## wurtzstannite Cu₂HgGeS₄
DFT-HSE06 results
net magnetic moment μ: 0.0 μB/atom

## Ac₃SnSe₂ in #15
r2SCAN+rVV10 results
volume per atom: 34 Å³/atom

## LaSiO3F in P-62c
DFT-HSE06 results
net magnetic moment μ: 0.0 μB/atom

## Ba₂TeO₅ in #2, no spin
r2SCANh results
formation energy from the elements: -2.3 eV per atom

## Pd₃Ge₂ in #63
DFT-r2SCAN results
shear elastic modulus: 48 GPa
elastic modulus (E): 129 GPa

## TaMoO₅ in #15
r2SCAN+U+rVV10 results
formation energy from the elements: -2.5 eV per atom

## MgIn₂Te₂S₂ in #166
HSE06+D3 results
calculated Eg (direct): 2.39 eV
calculated SOC-corrected band gap: 1.79 eV
density: 4.92 g cm⁻³
energy relative to competing phases: 61 meV per atom

## Zr₂SnC MAX phase in #194, (101̄0)-oriented surface
DFT-r2SCAN results
workfunction: 3.7 eV